Computed values

[r²SCAN] orthorhombic Si2Ti in Fddd, free-standing [100] NW (diameter 1.57 nm), with a the shortest axis and c the longest, 66 atoms per repeat, as Ti22Si44 (remark: not checked against measurements; partly reconstructed from the ideal cut): formation energy per atom relative to the parent bulk crystal at 0 K = 0.426 eV per atom, effective surface energy γ_eff at 0 K (excess energy per nominal area) = 1.91 J/m2
[RPBE on rescaled r2SCAN geometries] Pd2Al3 in P-3m1, free-standing 1.03 nm diameter [10-10] nanowire, 38 atoms per repeat, as Al22Pd16 (remark: not checked against measurements): per-atom excess energy E_exc vs. bulk (0 K, extra atoms vs. Pd metal) = 0.511 eV per atom, excess energy normalised by nominal surface area (T = 0 K, extra atoms referred to palladium metal) = 1.28 J/m2
[r²SCAN] cubic AlNb3 in Pm-3n, unsupported (100) film with a thickness of 0.2 nm, made, 1 atomic layer, both faces Al/Nb-terminated (remark: not checked against measurements; magnetic here, unlike the bulk, perhaps spuriously): per-atom excess energy E_exc vs. bulk (0 K, extra atoms vs. Al metal) = 2.627 eV per atom, excess energy normalised by nominal surface area (T = 0 K, extra atoms referred to aluminum metal) = 2.33 J/m2
[RPBE on rescaled r2SCAN geometries] cubic CTa in Fm-3m, free-standing [110] NW (diameter 0.6 nm), 8 atoms per repeat, as Ta4C4 (remark: not checked against measurements): formation energy per atom relative to the parent bulk crystal at 0 K = 1.342 eV per atom, effective surface energy γ_eff at 0 K (excess energy per nominal area) = 2.85 J/m2
[RPBE on rescaled r2SCAN geometries] cubic Al2Sc in Fd-3m, unsupported (111) film with a thickness of 2.84 nm, made, 25 atomic layers, both faces Al-terminated and cut 1.64 Å above the next Sc layer (remark: not checked against measurements): per-atom excess energy E_exc vs. bulk (0 K, extra atoms vs. Al metal) = 0.067 eV per atom, excess energy normalised by nominal surface area (T = 0 K, extra atoms referred to aluminum metal) = 0.83 J/m2
[r²SCAN] tetragonal Pt2Si in I4/mmm, unsupported (112) film with a thickness of 1.83 nm, made, 9 atomic layers (remark: not checked against measurements): formation energy per atom relative to the parent bulk crystal at 0 K = 0.161 eV per atom, effective surface energy γ_eff at 0 K (excess energy per nominal area) = 1.53 J/m2